DFT results

compound & space group & theory & result \\
\hline
RhRuNbO$_{6}$ & P$\bar{3}$1c & DFT-r2SCAN & Rh 4d partial density of states at the Fermi level per eV per Rh atom 0.31; Ru 4d partial density of states at the Fermi level per eV per Ru atom 1.48; Nb 4d partial density of states at the Fermi level per eV per Nb atom 0.16; O 2p partial density of states at the Fermi level per eV per O atom 0.11 \\
V$_{6}$C$_{2}$N & P$\bar{3}$1m & DFT-r2SCAN & V 3d partial density of states at the Fermi level per eV per V atom 0.64; C 2p partial density of states at the Fermi level per eV per C atom 0.045; N 2p partial density of states at the Fermi level per eV per N atom 0.055 \\
CaPt$_{5}$ & P6/mmm & DFT-r2SCAN & Ca 3d partial density of states at the Fermi level per eV per Ca atom 0.077; Pt 5d partial density of states at the Fermi level per eV per Pt atom 0.53 \\
Zr$_{5}$Mn$_{4}$Al & Pmmm & DFT-r2SCAN & Zr 4d partial density of states at the Fermi level per eV per Zr atom 0.88; Mn 3d partial density of states at the Fermi level per eV per Mn atom 0.37; Al 3p partial density of states at the Fermi level per eV per Al atom 0.27 \\